Simulation summary

We ran RPBE//rev-vdW-DF2 on the reaction (CH3)2NNH2* → N(CH3)2* + NH2* on Mo(110) precovered with 1.7 C6H6 per nm² (1.75 nm² cell) (remark: the clean surface's cell may differ in width) and found that its TS energy shift, covered minus clean surface, gas-referenced is 0.52 eV.
When the reaction NiCp2* → Ni(Cp)* + (Cp)* on Ni/Si-terminated NiSi(111) precovered with 3.9 I per nm² (1.54 nm² cell) is calculated with optB88-vdW//rev-vdW-DF2 (remark: the same calculation in rev-vdW-DF2 missed its lab check on clean surfaces' barriers; the layer rearranges into a higher form than its reference, and a lower one may exist; DFT didn't follow the whole path; the clean surface's value is doubtful), the TS energy shift, covered minus clean surface, gas-referenced is 0.24 eV.
When the reaction AlH3(N(CH3)3)* → AlH2(N(CH3)3)* + H* on Rh(111) precovered with 1.9 acac per nm² (1.57 nm² cell, acac: acetylacetonate) is calculated with optB88-vdW//rev-vdW-DF2 (remark: the same calculation in rev-vdW-DF2 missed its lab check on clean surfaces' barriers; the clean surface's cell may differ in width), the TS energy shift, covered minus clean surface, gas-referenced is 0.26 eV.
We ran RPBE//rev-vdW-DF2 on the loss of one H atom from adsorbed CH<sub>3</sub>OH to the Ir(111) surface, leaving CH<sub>3</sub>O* and H*, at a CH<sub>2</sub>CHCH<sub>2</sub> precoverage of 2.9 per nm² (1.03 nm² cell) (remark: it binds differently on the clean surface) and found that its TS energy shift, covered minus clean surface, gas-referenced is 0.32 eV.
When the reaction TiCpCl3* → TiCpCl2* + Cl* on Si-terminated C54-TiSi2(111) precovered with 3.7 N(CH3)2 per nm² (1.36 nm² cell) is calculated with r2SCAN+rVV10//rev-vdW-DF2 (remark: the same calculation in rev-vdW-DF2 missed its lab check on clean surfaces' barriers; the layer rearranges into a higher form than its reference, and a lower one may exist; it binds differently on the clean surface), the TS energy shift, covered minus clean surface, gas-referenced is 0.65 eV.
We ran rev-vdW-DF2 on CH<sub>3</sub>CH<sub>2</sub>OH* → CH<sub>2</sub>CH<sub>2</sub>OH* + H* on Ru(0001) at a MeCp precoverage of 1.9 nm⁻² (1.59 nm² cell) (remark: this method missed its lab check on clean surfaces' barriers; the clean surface's cell may differ in width) and found that its TS energy shift, covered minus clean surface, gas-referenced is 0.42 eV.
We ran RPBE//rev-vdW-DF2 on bond scission in Al(CH<sub>3</sub>)<sub>2</sub>Cl* to give Al(CH<sub>3</sub>)Cl* and CH<sub>3</sub>* on the Al<sub>3</sub>Sc(111) slab terminated by Al and Sc and precovered with scandium at 10.3 atoms/nm² (1.16 nm² cell) (remark: the barrier may be too high, as the path starts above the reactants' lowest state; the clean surface's value is doubtful) and found that its TS energy shift, covered minus clean surface, gas-referenced is -1.30 eV.
When the reaction Ru(Me-amd)2(CO)2* → Ru(Me-amd)2(CO)* + CO* on Al-terminated RuAl(100) precovered with 22.3 Ru per nm² (1.61 nm² cell, Me-amd: N,N'-dimethylacetamidinate) is calculated with rev-vdW-DF2 (remark: this method missed its lab check on clean surfaces' barriers; the program warned about an electronic state; the search may have missed a lower arrangement of the layer; it binds differently on the clean surface), the TS energy shift, covered minus clean surface, gas-referenced is -5.13 eV.
When the reaction Ni(CH2CHCH2)* → Ni* + CH2CHCH2* on Si-terminated NiSi2(111) precovered with 15.6 Ni per nm² (1.15 nm² cell) is calculated with RPBE//rev-vdW-DF2 (remark: the saddle has no imaginary mode on a rigid slab; DFT didn't follow the whole path; the clean surface's value is doubtful; it binds differently on the clean surface), the TS energy shift, covered minus clean surface, gas-referenced is 1.40 eV.
When SiH<sub>3</sub>Cl* dissociation to SiH<sub>2</sub>Cl* + H* on the (111) face of Si-terminated CoSi<sub>2</sub> carrying 3.6 CO per nm² (1.12 nm² cell) is calculated with rev-vdW-DF2 (remark: this method missed its lab check on clean surfaces' barriers; DFT didn't follow the whole path; the clean surface's value is doubtful; it binds differently on the clean surface), the TS energy shift, covered minus clean surface, gas-referenced is 0.41 eV.
We ran optB88-vdW//rev-vdW-DF2 on the reaction SiH3CH3* → CH3* + SiH3* on Si-terminated tetragonal MoSi2(112) precovered with 16.9 Si per nm² (1.24 nm² cell) (remark: the same calculation in rev-vdW-DF2 missed its lab check on clean surfaces' barriers; the layer has a lower arrangement that the search missed; the surface itself rearranges; counts from the reactant's rearranged layer; the top may be too high, as its layer is in a higher form than the reactant's; the clean surface was searched harder than the layer) and found that its TS energy shift, covered minus clean surface, gas-referenced is 0.16 eV.